First-principles data

formula & system & theory & minimum O-Rh distance between adsorbate O and surface Rh [angstrom] & largest C-O bond length change upon adsorption [angstrom] & largest C-H bond length change upon adsorption [angstrom] & largest O-H bond length change upon adsorption [angstrom] \\
\hline
EtOH adsorbed on bare Rh(111) & coverage 1.01 per nm², intact & r²SCAN+rVV10 & 2.23 & 0.027 & 0.012 & 0.010 \\